Computed values

r2SCAN+rVV10 gives a Li substitutional on Si in D03 trimanganese silicide (site fraction 1/8) (remark: doubtful: the cells may be in different spin or electronic states, so their differences needn't come from the stated change) a substitution energy of 5.6 eV.